Task: estimate the r2SCAN+rVV10 result for rhombohedral SnTe.
Answer: polar double-well depth (upper bound) 1.0 meV atom⁻¹ and E_nonpolar − E_polar 1.0 meV atom⁻¹

Q: What does r2SCAN+rVV10 give for trigonal Mo₃Te₂Se₄ (P3m1)?
A: The polar double-well depth (upper bound) is 38.5 meV atom⁻¹ and the E_nonpolar − E_polar is 38.5 meV atom⁻¹.

Task: estimate the r2SCAN+rVV10 result for rhombohedral Sn₃GeTe₄ (R3m).
Answer: polar double-well depth (upper bound) 19.0 meV atom⁻¹ and E_nonpolar − E_polar 19.0 meV atom⁻¹